Calculations on Ba3Ir4Si16 in I4/mmm, #139 with r2SCAN meta-GGA yield a 5d-projected local density of states at the Fermi level per eV per barium atom of 0.36, a 5d-projected local density of states at the Fermi level per eV per iridium atom of 0.40 and a 3p-projected local density of states at the Fermi level per eV per silicon atom of 0.48.
Calculations on SrSn3Sb4 in Pnma, #62 with r²SCAN+rVV10 yield a real part ε1 of the complex permittivity for 633 nm light of 24 and an imaginary part of the dielectric function at 633 nm of 20.
Calculations on ScPd2Sn2 in Pmmn, #59 with r2SCAN meta-GGA yield a N(EF) of 0.33 per eV per atom.
With r²SCAN+rVV10, we obtain for Rb3TbHo2Se6 in C2/m, #12 (remark: 4f levels left out) a calculated direct gap Eg^dir of 2.72 eV.
With r2SCAN meta-GGA, we obtain for Ti5Ru4Au in P4/mmm an imaginary dielectric function ε2 (interband only) at 0.5 eV of 64, an imaginary dielectric function ε2 (interband only) at 0.75 eV of 35, an imaginary dielectric function ε2 (interband only) at 1 eV of 26, an imaginary dielectric function ε2 (interband only) at 1.25 eV of 28, an imaginary dielectric function ε2 (interband only) at 1.5 eV of 23 and an imaginary dielectric function ε2 (interband only) at 2 eV of 30.
With r²SCAN+rVV10, we obtain for C9H12N2O3 in P-1, #2 an E_form of -0.28 eV per atom.
With r2SCAN meta-GGA, we obtain for Y3Mg4Rh4 in Immm an imaginary dielectric function ε2 (interband only) at 3 eV of 11 and an imaginary dielectric function ε2 (interband only) at 5 eV of 4.9.
Calculations on TmAuGe in P63mc, #186 with r2SCAN meta-GGA (remark: metallic, and in good metals electrons carry most of the heat) yield a bulk/shear modulus ratio of 2.08, a longitudinal speed of sound of 3.81 km s⁻¹, a shear-wave speed cs of 2.06 km s⁻¹, an average acoustic velocity of 2.30 km s⁻¹, a θ_Debye of 252 K and a minimum lattice thermal conductivity κ_min of 0.60 W/m·K.
With r2SCAN meta-GGA, we obtain for LaCuAl in P-62m, #189 an E_form of -0.39 eV per atom.
With r²SCAN+rVV10, we obtain for ZnInSb2 in I-42d, #122 a N(EF) of 0.55 per eV per atom.
With r²SCAN+U, we obtain for CeMo2SbO9 in C2/c, #15 a bulk modulus B of 44 GPa.
With r²SCAN+rVV10, we obtain for C10H9N in P21/c, #14 a per-atom electron population of the occupied C(2p) states of 2.8, a centroid of the occupied C 2p PDOS (E_VBM = 0) of -4.62 eV, a per-atom electron population of the occupied H(1s) states of 0.7, a centroid of the occupied H 1s PDOS (E_VBM = 0) of -5.32 eV, a per-atom electron population of the occupied N(2p) states of 3.6 and a centroid of the occupied N 2p PDOS (E_VBM = 0) of -3.26 eV.
Calculations on NdZnSbO in P4/nmm, #129 with r2SCAN meta-GGA yield a mean Bader effective charge QB of Nd of 2.06 e, a mean Bader effective charge QB of Zn of 0.36 e, a mean Bader effective charge QB of Sb of -1.02 e and a mean Bader effective charge QB of O of -1.40 e.
With r²SCAN+rVV10, we obtain for Tl3ScS3 in P21/m, #11 a DOS effective mass md* of the conduction band of 0.53 m₀, a 300 K effective density of conduction-band states NC of 9.7e+18 cm⁻³, an energy distance from the lowest conduction band to the next of 0.00 eV, an effective mass (holes) of 0.43 m₀, a m*_DOS,h of 0.92 m₀ and a hole effective density of states (Nv) at 300 K of 2.2e+19 cm⁻³.
Calculations on Ni6Cu2N in Fm-3m, #225 with r2SCAN meta-GGA yield a net spin moment of 0.00 Bohr magnetons per atom.
Calculations on V6CoRu in Pm-3, #200 with r2SCAN meta-GGA yield an elastic constant C11 of 426 GPa, an elastic constant C12 of 136 GPa and an elastic constant C44 of 86.1 GPa.